compound, space group, method, result
Ca2CuZn2P3, P6_3/mmc, r2SCAN shifted to the HSE06 gap, refractive index at 589 nm (across c) 3.63; refractive index at 589 nm (along c) 3.45
RhSe6Cl3, R-3c, r2SCAN+rVV10 shifted to the HSE06 gap, refractive index at 589 nm (across c) 3.42; refractive index at 589 nm (along c) 3.68
CsUTaO6, Imma, r2SCAN shifted to the HSE06 gap, refractive index at 589 nm (along a) 2.08; refractive index at 589 nm (along b) 2.06; refractive index at 589 nm (along c) 2.06
LiUN2, I41/amd, r2SCAN shifted to the HSE06 gap, refractive index at 589 nm (across c) 2.94; refractive index at 589 nm (along c) 2.85
CuCd3Br8, C2/m, r2SCAN+rVV10 shifted to the HSE06 gap, refractive index at 589 nm (nearly perpendicular to the bc plane) 2.11; refractive index at 589 nm (at 26° from c) 2.28; refractive index at 589 nm (at 26° from b) 2.34
C8H4CuN2O4, Pnma, r2SCAN+rVV10 shifted to the HSE06 gap, refractive index at 589 nm (along a) 2.68; refractive index at 589 nm (along b) 1.89; refractive index at 589 nm (along c) 3.03
Mn2CrO4, C2/c, r2SCAN+U shifted to the HSE06 gap, refractive index at 589 nm (perpendicular to the ab plane) 2.14; refractive index at 589 nm (along b) 2.27; refractive index at 589 nm (along a) 2.32
Tm6TeO12, R-3, r2SCAN shifted to the HSE06 gap, refractive index at 589 nm (across c) 1.94; refractive index at 589 nm (along c) 1.92
CsGdSeS, P6_3mc, r2SCAN+rVV10 shifted to the HSE06 gap, refractive index at 589 nm (across c) 2.42; refractive index at 589 nm (along c) 2.33
C7H6S5, P-1, r2SCAN+rVV10 shifted to the HSE06 gap, refractive index at 589 nm (at 36° from b) 2.19; refractive index at 589 nm (at 5° from a) 2.27; refractive index at 589 nm (at 31° from c) 3.22
InBS2, R-3m, r2SCAN shifted to the HSE06 gap, refractive index at 589 nm (across c) 3.31; refractive index at 589 nm (along c) 3.11
Sr4GeSe5, I4, r2SCAN+rVV10 shifted to the HSE06 gap, refractive index at 589 nm (across c) 2.62; refractive index at 589 nm (along c) 2.54
Cu2ZnSiSeS3, Cm, r2SCAN shifted to the HSE06 gap, refractive index at 589 nm (along b) 2.69; refractive index at 589 nm (at 15° from a) 2.72; refractive index at 589 nm (at 50° from c) 2.79
C12H6CdF2N2O4, C2/c, r2SCAN+rVV10 shifted to the HSE06 gap, refractive index at 589 nm (along b) 1.59; refractive index at 589 nm (at 30° from c) 1.85; refractive index at 589 nm (at 55° from a) 1.94
Hf2ON2, P2/c, r2SCAN shifted to the HSE06 gap, refractive index at 589 nm (at 39° from a) 2.56; refractive index at 589 nm (along b) 2.75; refractive index at 589 nm (at 44° from c) 2.75
CaLaO2I, P2_1/m, r2SCAN+rVV10 shifted to the HSE06 gap, refractive index at 589 nm (nearly perpendicular to the bc plane) 1.97; refractive index at 589 nm (along b) 2.00; refractive index at 589 nm (at 6° from c) 2.04